First-principles data

ωB97M-V//ωB97X-D3(BJ) gives gaseous VCl3(NHtBu) (name: (tert-butylamido)trichlorovanadium) a V 3d contribution to the orbital from which the electron is removed in vertical ionisation of 76 %, a Cl 3p contribution to the orbital from which the electron is removed in vertical ionisation of 18 % and an RMS radius of the vertically ionized orbital of 1.3 Å.

ωB97M-V//ωB97X-D3(BJ) gives gaseous VH(NHMe)3 (name: hydridotris(methylamido)vanadium) a V 3d contribution to the orbital from which the electron is removed in vertical ionisation of 89 % and an RMS radius of the vertically ionized orbital of 1.1 Å.